Simulation summary

Task: estimate the r2SCAN with HSE06 band edges result for Sb vacancy in K2AgSb3O9 [Pn-3].
Answer: transition level ε(+/-) measured from the VBM 0.74 eV and transition level ε(+/-) measured down from the CBM 2.17 eV

Q: What does HSE give for the (100) surface of K2MoOCl5 [Pnma] (ending in half a plane of Cl over Cl, from the bulk band edges)?
A: The E_vac − E_VBM is 7.49 eV.

Task: estimate the HSE result for the (001) surface of HoFeO3 [Pnma] (ending in 2 O over O, from the bulk band edges) (remark: 4f levels left out).
Answer: E_vac − E_VBM 6.58 eV

Task: estimate the r2SCAN with HSE06 band edges result for antisite Ti on the La sublattice (Ti_La) in monoclinic La2Ti2O7 (at (0.35, 0.54, 0.89), Wyckoff 2a) (remark: further charges may be stable).
Answer: ZPL (h⁺ capture at q = 0) 3.49 eV, E_rel (h⁺ capture at q = 0) 0.97 eV, mean phonon energy E_ph for capture of a hole by the 0 charge state 71 meV, lower-bound estimate of the Huang–Rhys parameter S for hole trapping in charge state 0 13.6, classical hole capture barrier (q = 0) 1.64 eV and emission maximum assuming radiative hole capture by a center of charge 0 2.52 eV